BaSr2Pd2 in Cmc21, (100) slab, slab thickness = 8.9 Å / hybrid DFT (HSE06) / WF: 2.49 eV
Ag4CuZn5 in P4/mmm, (110) slab, slab thickness = 8.4 Å / DFT-PBEsol / WF: 4.56 eV
ScPtGaAl, (110)-oriented film, thickness: approx. 12 Å, indexing: ordered cell, substitution: Lu for outermost Sc / hybrid DFT (HSE06) / WF: 3.12 eV
Sr5Ca2 in C2/m, (010) slab, slab thickness = 8.7 Å / MGGAC / WF: 2.59 eV